At the r2SCAN+rVV10 level, AuF5Hg (space group #2) shows a m_n* at 9° to the bc-plane normal of 0.33 m_e, an effective mass m_n* for electrons 8° away from [011] of 0.49 m_e and an effective mass m_n* for electrons 5° away from [01−1] of 0.76 m_e.